Computed values

Calculations on Au3V [Pm-3m] (lattice parameters set to VPt3 values) with SOGGA yield a bulk modulus of 331 GPa.

Calculations on CeNF [R-3m] (lattice parameters set to ThNF values) with r²SCAN (remark: doubtful) yield a mean electron effective mass of 7.69 electron masses.

With HSE, we obtain for AgZr2Hf [P4/mmm] a density of states within about 0.2 eV of the Fermi level of 0.561 states/eV per atom and a mean Fermi velocity of 3.362 10⁵ m/s.

Calculations on Ba2NiAg3Si2 [P3m1] with HSE yield a bulk modulus of 53 GPa.

With PET-OMat-S (machine-learned potential), we obtain for Sc4La2As2S [Cm] (-0.8% equibiaxial strain in (001)) a volume of 24.0 Å³ per atom.

With WC, we obtain for InTiSc2 [P4/mmm] a density of states within about 0.2 eV of the Fermi level of 1.247 states/eV per atom and a mean Fermi velocity of 2.708 10⁵ m/s.

With MACE-MPA-0 (machine-learned potential), we obtain for HgCdBe6Se8 [F-43m] a bulk modulus of 68 GPa.

With GGA-PBEsol, we obtain for V2RbS2O [P4/mmm] a density of states within about 0.4 eV of the Fermi level of 0.343 states/eV per atom, a shear modulus (Hill average) of 42.25 GPa, a Young's modulus (Hill average) of 104.1 GPa, a highest zone-centre vibration of the computed cell of 613.0 cm⁻¹, a largest spin moment on one atom of 1.319 μB and a Poisson's ratio (Hill average) of 0.232.